First-principles data

trigonal SbTeBr (P3m1), same cell size and shape as SbSeBr
functional: HSE06+D3
calculated E_g: 1.2 eV